Calculated properties

Co2Cu7Fe3 (P-4m2) by RPBE (remark: doubtful: it includes the strain energy of another functional's geometry) -> formation energy 0.2 eV per atom
IrNiGe (Pmn21) by PBEsol -> formation energy -0.2 eV per atom